Q: What does GGA-PBEsol give for Al4CuIr2Ni in #38?
A: The softest optical mode frequency at q = 0 (negative if unstable) is 93.46 cm-1.